DFT results

r²SCAN+rVV10 predicts that the Mössbauer hyperfine parameters of 121Sb in C24H16HgMn2N4S6Sb2 in P-1, #2 has a Sb Mössbauer shift δ (w.r.t. InSb) of -3.34 mm/s, a Mössbauer quadrupole coupling of antimony of 13.21 mm/s, a zz component of the Sb electric-field-gradient tensor in its principal axis system of -30.1 ×10²¹ V/m² and a Sb-site field-gradient asymmetry parameter of 0.44.